Simulation summary

formula & system & functional & remark & result \\
\hline
amorphous Al2O3 with 7.2×10¹⁴ OH/cm² & reaction [CH3O3S]* + Mo(CO)6 → [CH3O3S]Mo(CO)5* + CO at a full inhibitor layer of methanesulfonic acid (bound by MeSO3H + OH* → CH3SO3* + H2O; 3.6 per nm²), supercell area 1.11 nm², p_gas = 10 Pa & transition-state theory on r2SCAN+rVV10 & not checked against measurements; one patch of a glass that a learned potential made; the slab has a lower form; with estimated vibrations & Arrhenius activation energy of the reaction from the adsorbed state (250 °C) 1.43 eV; log10 of the prefactor of the reaction from the adsorbed state in s⁻¹ (250 °C) 13.5; log10 of the rate constant of the reaction from the adsorbed state in s⁻¹ (250 °C) -0.2; log10 of the reverse rate constant in s⁻¹ (250 °C) 8.0; Arrhenius activation energy of desorption of the gaseous product (250 °C) 0.16 eV; log10 of the prefactor of desorption of the gaseous product in s⁻¹ (250 °C) 14.5 \\
amorphous SiO2 with 4.1 OH per nm² & reaction O-H* + Ru(C6H6)(chd) → O-Ru(C6H6)(chd·H)* (Ru(C6H6)(chd) = (benzene)(1,3-cyclohexadiene)ruthenium) at a full inhibitor layer of (dimethylamino)trimethylsilane (bound by SiMe3(NMe2) + H* → SiC3H9* + C2H7N; 2.8 per nm²), less one molecule per cell,, 1.45 nm² cell, gas at 10 Pa & transition-state theory on optB88-vdW//r2SCAN+rVV10 & not checked against measurements; an unconfirmed saddle; one patch of a glass that a learned potential made; the slab has a lower form; with estimated vibrations & Arrhenius activation energy of the reaction from the adsorbed state (250 °C) 1.27 eV; log10 of the rate constant of the reaction from the adsorbed state in s⁻¹ (250 °C) 0.3; log10 of the reverse rate constant in s⁻¹ (250 °C) 7.6; log10 of the forward rate per site in s⁻¹, ignoring the reverse reaction (250 °C) -5.8 \\
bare Pt(111) & reaction [C2H4O]H* + HfCl4 → [C2H4O]HfCl3* + HCl at a full inhibitor layer of ethanol (bound by EtOH → C2H5O* + ½ H2; 4.2 per nm²), 1.67 nm² cell, gas at 10 Pa & transition-state theory on rev-vdW-DF2//r2SCAN+rVV10 & not checked against measurements; from a constrained structure, not a true saddle; the reference layer relaxed to a lower form; with estimated vibrations & Arrhenius activation energy of the reaction from the adsorbed state (250 °C) 1.11 eV; log10 of the rate constant of the reaction from the adsorbed state in s⁻¹ (250 °C) 2.4; log10 of the reaction probability per collision (250 °C) -3.5 \\
W (110), bare & reaction [C8H18O3P]H* + HfCp(NMe2)3 → [C8H18O3P]Hf(C5H5)(NMe2)2* + HNMe2 (HfCp(NMe2)3 = (cyclopentadienyl)tris(dimethylamido)hafnium) at a full inhibitor layer of octylphosphonic acid (bound by OctPO3H2 → PC8H18O3* + ½ H2; 5.4 per nm²), supercell area 1.48 nm², p_gas = 10 Pa & transition-state theory on optB88-vdW//r2SCAN+rVV10 & not checked against measurements; from a constrained structure, not a true saddle; with estimated vibrations & Arrhenius activation energy of the reaction from the adsorbed state (250 °C) 9.76 eV; log10 of the rate constant of the reaction from the adsorbed state in s⁻¹ (250 °C) -85.8; log10 of the reaction probability per collision (250 °C) -98.1 \\